Computed values

transition-state theory on HSE06-D3(BJ)//r2SCAN+rVV10 gives the reaction O-[C5H15N2Si]* + MoCl5 → O-MoCl4* + [C5H15N2Si]Cl at a full inhibitor layer of tris(dimethylamino)(methyl)silane (bound by SiMe(NMe2)3 + H* → SiC5H15N2* + C2H7N; 1.4 per nm²) on amorphous SiO2 with 4.1 OH per nm² (1.45 nm² cell, gas at 10 Pa) (remark: not checked against measurements; its electronic state is in doubt; one patch of a glass that a learned potential made; the adsorbed precursor is ionized, so this holds only at about one per cell; the slab has a lower form; with estimated vibrations) a log10 k_fwd (k_fwd in s⁻¹, adsorbed reactant) at 400 °C of -2.2.
transition-state theory on optB88-vdW//r2SCAN+rVV10 gives the reaction O-H* + Mo(NtBu)2(NMe2)2 → O-Mo(NtBu)2(NMe2)* + HNMe2 (Mo(NtBu)2(NMe2)2 = bis(tert-butylimido)bis(dimethylamido)molybdenum) at a full inhibitor layer of aniline (bound by aniline + OH* → C6H6N* + H2O; 4.5 per nm²) on amorphous Al2O3 surface with an OH density of 7.2 nm⁻² (in-plane cell area 1.11 nm², pressure of the gas 10 Pa) (remark: not checked against measurements; a surface atom is drawn up, over an unknown barrier; crowded by its periodic images; from a constrained structure, not a true saddle; one patch of a glass that a learned potential made; the slab has a lower form; with estimated vibrations) a log10 k_fwd (k_fwd in s⁻¹, adsorbed reactant) at 250 °C of -93.8.
transition-state theory on rev-vdW-DF2//r2SCAN+rVV10 predicts that the reaction [C5H7O2]* + TiCl4 → Cl* + [C5H7O2]TiCl3 at a full inhibitor layer of acetylacetone (enol) (bound by Hacac + NH2* → C5H7O2* + NH3; 3.4 per nm²), less one molecule per cell, on a-Si3N4 slab terminated by NH2 (4.3 nm⁻²) and NH (4.3 nm⁻²) (in-plane cell area 1.16 nm², pressure of the gas 10 Pa) (remark: not checked against measurements; its edge-sharing tetrahedra may be unusually reactive; one patch of a glass that a learned potential made; the slab has a lower form; with estimated vibrations) has a log10 k_fwd (k_fwd in s⁻¹, adsorbed reactant) at 250 °C of -12.4.
transition-state theory on optB88-vdW//r2SCAN+rVV10 predicts that the reaction Hf(NMe2)4 → C8H23HfN4* + H* (by C-H scission; Hf(NMe2)4 = tetrakis(dimethylamido)hafnium) at a full inhibitor layer of p-toluidine (bound by toluidine → C7H8N* + ½ H2; 2.0 per nm²) on bare W(110) slab (in-plane cell area 1.48 nm², pressure of the gas 10 Pa) (remark: not checked against measurements; an unconfirmed saddle; the inhibitors move aside, over an unknown barrier; with estimated vibrations) has a log10 k_fwd (k_fwd in s⁻¹, adsorbed reactant) at 250 °C of -7.2.
transition-state theory on optB88-vdW//r2SCAN+rVV10 gives the reaction HfCp(NMe2)3 → Hf(C5H5)(NMe2)2* + NMe2* (HfCp(NMe2)3 = (cyclopentadienyl)tris(dimethylamido)hafnium) at a full inhibitor layer of 1,3-dimethylimidazol-2-ylidene (bound by IMe → C5H7N2* + ½ H2; 3.8 per nm²) on bare Ru(0001) slab (in-plane cell area 1.57 nm², pressure of the gas 10 Pa) (remark: not checked against measurements; a surface atom is drawn up, over an unknown barrier; from a constrained structure, not a true saddle; with estimated vibrations) a log10 k_fwd (k_fwd in s⁻¹, adsorbed reactant) at 250 °C of -42.5.
transition-state theory on HSE06-D3(BJ)//r2SCAN+rVV10 predicts that the reaction iPrOH → OiPr* + H* (by O-H scission; iPrOH = isopropanol) on amorphous HfO2 with 6.7 OH per nm² (1.19 nm² cell, gas at 10 Pa) (remark: r2SCAN+rVV10 missed its lab check on sticking probabilities; one patch of a glass that a learned potential made; with estimated vibrations) has a log10 k_fwd (k_fwd in s⁻¹, adsorbed reactant) at 250 °C of 8.0.